First-principles data

With PBE, we obtain for In$_2$BAlN$_4$ in I-4 a volume of 11 Å^3/atom.
Calculations on NbTiGe$_2$Si$_2$ in C2 with SevenNet-l3i5 (machine-learned potential) yield a Voigt–Reuss–Hill shear modulus of 77.05 GPa and an E$_{Hill}$ of 195.0 GPa.
With HSE06@PBE, we obtain for wurtzite-derived ZnSiN$_2$ (uniaxial [010] strain of +3%) a computed band gap of 4.4 eV.
Calculations on ordered Ge$_{0.5}$Si$_{2.5}$N$_4$ in Pm (-4.5% equibiaxial strain in (001)) with PET-MAD-S 1.6 (machine-learned potential) yield an E$_{strain}$ of 64.47 meV/atom and an average in-plane stress (tensile positive) of -22.70 GPa.